Calculated properties

Q: What does r²SCAN+rVV10 give for the reaction O-H* + Ru(tmm)(CO)3 → O-Ru(CO)3(tmm·H)* (Ru(tmm)(CO)3 = tricarbonyl(trimethylenemethane)ruthenium) at a full inhibitor layer of ethanol (bound by EtOH + OH* → C2H5O* + H2O; 5.7 per nm²), less one molecule per cell, on Co native oxide surface model: wurtzite CoO(0001), 5.7 OH/nm², all bridging (1.40 nm² of surface per supercell) (remark: not checked against measurements; a higher saddle may lie on the way; from a constrained structure, not a true saddle; the constraint may raise the top)?
A: The E$_{TS}$ − E(separated reactants) is 2.34 eV, the activation energy from the adsorbed state is 2.76 eV and the ΔE$_{TS}$, inhibited minus uninhibited surface, each at its best site is 2.14 eV.

Q: What does optB88-vdW//r²SCAN+rVV10 give for the reaction Ru(EtCp)2 → C14H17Ru* + H* (by C-H scission, on the surface's metal atoms; Ru(EtCp)2 = bis(ethylcyclopentadienyl)ruthenium) at a full inhibitor layer of aniline (bound by aniline → C6H6N* + ½ H2; 4.0 per nm²) on (2×2) oxygen-covered Ru(0001) surface (¼ ML in threefold hcp sites) (1.76 nm² of surface per supercell) (remark: not checked against measurements)?
A: The E$_{TS}$ − E(separated reactants) is 1.29 eV, the activation energy from the adsorbed state is 2.14 eV, the ΔE$_{TS}$, inhibited minus uninhibited surface, each at its best site is 2.22 eV and the reaction energy with the products still adsorbed, referenced to the separated reactants is 0.67 eV.

Task: estimate the r²SCAN+rVV10 result for the reaction [C6H6N]* + Ru(tmm)(CO)3 → [C6H6N]Ru(tmm)(CO)2* + CO (Ru(tmm)(CO)3 = tricarbonyl(trimethylenemethane)ruthenium) at a full inhibitor layer of aniline (bound by aniline → C6H6N* + H*; 2.7 per nm²) on bare noncrystalline Al$_{2}$O$_{3}$ (1.11 nm² of surface per supercell) (remark: not checked against measurements; an unconfirmed saddle; one patch of a glass that a learned potential made).
Answer: E$_{TS}$ − E(separated reactants) 1.25 eV and activation energy from the adsorbed state 2.23 eV

Q: What does r²SCAN+rVV10 give for the reaction Ru(tmm)(CO)3 → Ru(tmm)(CO)2* + CO* (Ru(tmm)(CO)3 = tricarbonyl(trimethylenemethane)ruthenium) at a full inhibitor layer of butanethiol (bound by BuSH → C4H9S* + ½ H2; 5.9 per nm²) on Cu (100), bare (1.01 nm² of surface per supercell) (remark: not checked against measurements; a higher saddle may lie on the way; a surface atom is drawn up, over an unknown barrier; an unconfirmed saddle)?
A: The E$_{TS}$ − E(separated reactants) is 2.84 eV, the activation energy from the adsorbed state is 3.21 eV and the ΔE$_{TS}$, inhibited minus uninhibited surface, each at its best site is 4.08 eV.

Q: What does r²SCAN+rVV10 give for the reaction O-[C2H6ClSi]* + Hf(NMe2)4 → O-Hf(NMe2)3* + [C2H6ClSi]NMe2 (Hf(NMe2)4 = tetrakis(dimethylamido)hafnium) at a full inhibitor layer of dichlorodimethylsilane (bound by SiMe2Cl2 + H* → SiC2H6Cl* + HCl; 3.3 per nm²) on a-HfO$_{2}$ (6.7 OH/nm²) (1.19 nm² of surface per supercell) (remark: not checked against measurements; a higher saddle may lie on the way; an unconfirmed saddle; one patch of a glass that a learned potential made)?
A: The E$_{TS}$ − E(separated reactants) is 0.83 eV and the activation energy from the adsorbed state is 1.57 eV.

Task: estimate the optB88-vdW//r²SCAN+rVV10 result for the reaction Ru(cymene)(chd) → Ru(cymene)* + chd* (Ru(cymene)(chd) = (1,3-cyclohexadiene)(p-cymene)ruthenium) at a full inhibitor layer of acetic acid (bound by AcOH → C2H3O2* + ½ H2; 5.6 per nm²) on clean TiN(100) surface (1.78 nm² of surface per supercell) (remark: not checked against measurements; a surface atom is drawn up, over an unknown barrier; from a constrained structure, not a true saddle; its electronic state is in doubt; the inhibitors move aside, over an unknown barrier).
Answer: E$_{TS}$ − E(separated reactants) 5.73 eV and activation energy from the adsorbed state 6.56 eV

Q: What does r²SCAN+rVV10 give for the reaction O-H* + Al(iBu)3 → O-Al(iBu)2* + isobutane (Al(iBu)3 = triisobutylaluminium) at a full inhibitor layer of (dimethylamino)trimethylsilane (bound by SiMe3(NMe2) + H* → SiC3H9* + C2H7N; 2.8 per nm²), less one molecule per cell, on amorphous SiO2 with 4.1 OH per nm² (1.45 nm² cell) (remark: not checked against measurements; one patch of a glass that a learned potential made; the slab has a lower form)?
A: The E$_{TS}$ − E(separated reactants) is -0.42 eV, the activation energy from the adsorbed state is 0.66 eV, the ΔE$_{TS}$, inhibited minus uninhibited surface, each at its best site is 0.70 eV, the reaction energy with the products still adsorbed, referenced to the separated reactants is -2.84 eV and the energy of the separated products relative to the separated reactants is -2.45 eV.

Q: What does r²SCAN+rVV10 give for the reaction MoCp2H2 → C10H11Mo* + H* (by C-H scission; MoCp2H2 = bis(cyclopentadienyl)dihydridomolybdenum) at a full inhibitor layer of butanethiol (bound by BuSH → C4H9S* + ½ H2; 6.1 per nm²) on W (110), bare (1.48 nm² of surface per supercell) (remark: not checked against measurements; from a constrained structure, not a true saddle)?
A: The E$_{TS}$ − E(separated reactants) is 5.57 eV and the activation energy from the adsorbed state is 5.92 eV.

Q: What does optB88-vdW//r²SCAN+rVV10 give for the reaction [C4H9S]* + Ta(NtBu)(NMe2)3 → NMe2* + [C4H9S]Ta(NtBu)(NMe2)2 (Ta(NtBu)(NMe2)3 = (tert-butylimido)tris(dimethylamido)tantalum) at a full inhibitor layer of butanethiol (bound by BuSH → C4H9S* + ½ H2; 5.9 per nm²), less one molecule per cell, on bare Mo(110) (1.54 nm² cell) (remark: not checked against measurements; a structure isn't fully relaxed; a surface atom is drawn up, over an unknown barrier; from a constrained structure, not a true saddle)?
A: The E$_{TS}$ − E(separated reactants) is 5.43 eV.

Task: estimate the rev-vdW-DF2//r²SCAN+rVV10 result for the reaction Ru(EtCp)2 → C14H17Ru* + H* (by C-H scission, and then H2O leaves to the gas; Ru(EtCp)2 = bis(ethylcyclopentadienyl)ruthenium) at a full inhibitor layer of 3-hexyne (bound by hexyne + H* → C6H11*; 2.7 per nm²), less one molecule per cell, on amorphous MoO$_{3}$ with 4.1 OH/nm² (model of the native oxide on Mo) (1.46 nm² of surface per supercell) (remark: not checked against measurements; from a constrained structure, not a true saddle; its electronic state is in doubt; one patch of a glass that a learned potential made).
Answer: E$_{TS}$ − E(separated reactants) 0.58 eV, activation energy from the adsorbed state 1.31 eV and ΔE$_{TS}$, inhibited minus uninhibited surface, each at its best site 0.32 eV

Task: estimate the optB88-vdW//r²SCAN+rVV10 result for the reaction O-[C6H11]* + Ru(EtCp)2 → O-Ru(EtCp)* + [C6H11]EtCp (Ru(EtCp)2 = bis(ethylcyclopentadienyl)ruthenium) at a full inhibitor layer of 3-hexyne (bound by hexyne + H* → C6H11*; 2.8 per nm²), less one molecule per cell, on Cu$_{2}$O(100) surface bearing 5.6 bridging OH groups per nm², representing the native oxide of copper (1.43 nm² of surface per supercell) (remark: not checked against measurements; from a constrained structure, not a true saddle).
Answer: E$_{TS}$ − E(separated reactants) 2.62 eV and activation energy from the adsorbed state 3.94 eV